DFT results

compound & symmetry & theory & electrons per atom (filled shells, Cs 5p) & band centre from the valence band top (filled shells, Cs 5p) [eV] & electrons per atom (filled shells, K 3p) & band centre from the valence band top (filled shells, K 3p) [eV] & electrons per atom (filled shells, Zr 4d) & electrons per atom (filled shells, Se 4p) \\
\hline
CsKZrSe3 & C2/c & r2SCAN+rVV10 & 6.0 & -8.06 & 6.0 & -13.38 & 2.7 & 4.9 \\